Computed values

According to GGA-PBEsol, PtCoGe$_{2}$Si$_{2}$ [R-3m] (on the lattice of CoNiGe2Si2) has a resistivity at 300 K of 13.7 μΩ cm. According to r²SCAN, LiIr$_{2}$Y$_{2}$ [Immm] has a resistivity at 300 K of 17.9 μΩ cm. According to GGA-PBEsol, ScNi4Zn [F-43m] has a resistivity at 300 K of 15.2 μΩ cm. At the r²SCAN level, ZrSc$_{3}$ [Pmm2] shows a resistivity at 300 K of 85.3 μΩ cm. At the GGA-PBEsol level, TiHfCN [Pmma] shows a resistivity at 300 K of 39.1 μΩ cm. At the GGA-PBEsol level, AlZr6Sn [P-6m2] (on the lattice of MgZr6Sn) shows a resistivity at 300 K of 80.4 μΩ cm. According to r²SCAN, Ga$_{2}$Ti$_{4}$CN [P-3m1] has a resistivity at 300 K of 32.7 μΩ cm. According to GGA-PBEsol, WV$_{2}$ [P-3m1] has a resistivity at 300 K of 14.0 μΩ cm. At the GGA-PBEsol level, Ga$_{2}$NAs [R3m] (at 6 GPa) shows a resistivity at 300 K of 46.4 μΩ cm. Experimentally, LaGe (Pnma) has a resistivity of 67 μΩ cm (298 K). At the r²SCAN level, LaGe [Pnma] shows a resistivity at 300 K of 81.8 μΩ cm. According to r²SCAN, GaHfSe [P4/nmm] has a resistivity at 300 K of 25.9 μΩ cm. At the r²SCAN level, ZrHfGe2Sb2 [P4mm] (on the lattice of ZrNbGe2Sb2) shows a resistivity at 300 K of 19.1 μΩ cm. According to GGA-PBEsol, BaPt3P [P4mm] (on the lattice of SrPt3P) has a resistivity at 300 K of 38.1 μΩ cm. According to GGA-PBEsol, Ru$_{6}$Ge$_{2}$Si [P-6] (remark: doubtful) has a resistivity at 300 K of 194.7 μΩ cm. According to GGA-PBEsol, Y2PdNiAl4 [Amm2] has a resistivity at 300 K of 28.1 μΩ cm. According to GGA-PBEsol, Ti$_{4}$AsInN$_{2}$ [P-6m2] (on the lattice of Ti4AuInN2) has a resistivity at 300 K of 60.2 μΩ cm. At the r²SCAN level, Hf4GaC2Se [P-6m2] shows a resistivity at 300 K of 19.0 μΩ cm. According to GGA-PBEsol, PtRh3 [Pm-3m] has a resistivity at 300 K of 5.3 μΩ cm. According to GGA-PBEsol, AlZnTi [P-6m2] (on the lattice of TiZnGa) has a resistivity at 300 K of 27.1 μΩ cm. At the r²SCAN level, Zr2HfIn3 [P4/mmm] shows a resistivity at 300 K of 14.9 μΩ cm. According to r²SCAN, NiIrGeSi [Pmn2$_{1}$] has a resistivity at 300 K of 44.2 μΩ cm. According to GGA-PBEsol, CaMgGe2Al [I-4m2] has a resistivity at 300 K of 29.8 μΩ cm. According to GGA-PBEsol, Zn2CuAl [Cmmm] has a resistivity at 300 K of 6.3 μΩ cm. At the r²SCAN level, MoHfTa$_{2}$P$_{4}$ [P3m1] (on the lattice of Ta2NbMoP4) shows a resistivity at 300 K of 44.3 μΩ cm.